Computed values

Task: estimate the r2SCAN meta-GGA result for La₈Co₃Rh₂ in #12.
Answer: DOS at EF 0.67 per eV per atom